Calculated properties

DFT-PBEsol gives a neutral Ta-on-W antisite (site 1 of 3) in TaW5 in C2/m (36-atom cell) a density of states within about 0.4 eV of the Fermi level of 0.394 states/eV per atom. HSEsol predicts that a (001)-oriented surface of BaAs2P in C2/m (13.5 Å film) has a calculated smallest direct gap of 1.006 eV. DFT (r2SCAN) predicts that a (010)-oriented surface of FrSeO2F in P21/m (13.2 Å film) has an ionization energy of 6.75 eV. DFT-PBEsol predicts that AlInCu2S4 in I-42m has a hole mass (harmonic mean over directions) of 0.357 m_e, a shear modulus (Hill average) of 30.12 GPa, a Young's modulus (Hill average) of 80.68 GPa, an elastic constant C11 of 108.9 GPa and an elastic constant C12 of 75.03 GPa. hybrid DFT (HSE06) predicts that a substitutional P impurity at the Te site (P_Te) (next to 3 Ag and 3 Sb) in Ag4GeSb3Te8 in R-3m (1 in 16) has a substitution energy of 0.81 eV. r²SCAN+SOC predicts that ThCr2Si2-type Fe2TbGe2 has a density of states within about 0.2 eV of the Fermi level of 0.729 states/eV per atom, a largest spin moment on one atom of 5.864 μB and a largest orbital moment on one atom, in size of 0.414 μB. r²SCAN+D3(BJ) predicts that a 2D sheet of PtSe2Br2 in C2/m (3 layers) has an ionization energy of 6.27 eV. DFT (r2SCAN) gives a neutral O interstitial in SrAu4ZnIn in I-4m2 (28-atom cell, from the pure elements) a formation energy of -1.29 eV.